First-principles data

| Crystal | Space group | Case | Theory | Remark | Initial-state contribution to the P 2p XPS binding-energy shift from the pristine crystal, averaged over 4 atoms 2.5 Å from the defect centre [eV] | Initial-state contribution to the Ga 2p XPS binding-energy shift from the pristine crystal, averaged over 11 atoms 3.9 Å from the defect centre [eV] | Initial-state contribution to the P 2p XPS binding-energy shift from the pristine crystal, averaged over 4 atoms 4.5 Å from the defect centre [eV] | Defect-induced change in the 2p binding energy of one gallium atom 5.4 Å from the center of the defect (initial-state model, relative to the perfect crystal) [eV] |
|---|---|---|---|---|---|---|---|---|
| zincblende gallium(III) phosphide | F-43m | scandium replacing gallium (Sc_{Ga}), charge 0 | r²SCAN | such values missed their lab check, which had only other elements; one k-point can split like atoms by about 0.3 eV | -0.48 | 0.00 | 0.03 | 0.02 |